When Li2Mg3O6Zr in No. 12 is calculated with HSE06 hybrid DFT, the atomic volume is 9.6 A^3/atom. When Ir3P2SiZr3 in No. 189 is calculated with DFT (PBEsol), the crystal density is 11.35 g/cm³ and the DOS at the Fermi level is 0.80 per eV per atom. When BiCuO3 in No. 161 is calculated with r2SCAN meta-GGA, the net magnetic moment μ is 0.00 μ_B/atom. We ran r2SCAN+rVV10 on α-caesium chloride in No. 221 and found that its heat of formation is -2.34 eV atom⁻¹. When it is measured, the formation enthalpy is -443.04 kJ/mol (298 K). When the (0001) surface of Ti2CSb in R-3m is calculated with PET-MAD, on structures that it relaxed and DFT didn't (remark: on (0001)), the activation energy for dissociative chemisorption of H2(g) (ML potential energies and geometries) is 0.00 eV. We ran r2SCAN meta-GGA on a (11-23)-oriented surface of MoN3TiV in No. 146 and found that its specific surface energy is 3.05 J/m². We ran HSE06 hybrid DFT on KMg3AsTe2 in P63/mmc and found that its computed bandgap energy is 2.59 eV. When S3TeZn4 in No. 160 is calculated with r2SCAN meta-GGA, the computed bandgap energy is 0.71 eV.